First-principles data

- single Ta_Co defect in the first atomic layer of CoSi₂(110) (Co/Si termination): rev-vdW-DF2 vertical position of Ta above the clean surface's outermost atoms -0.05 angstrom, Ta offset from the lattice site 0.69 angstrom, closest tantalum–silicon contact distance 2.54 angstrom, net charge on tantalum (Bader partitioning) 0.80 e, maximum host-atom displacement 0.87 angstrom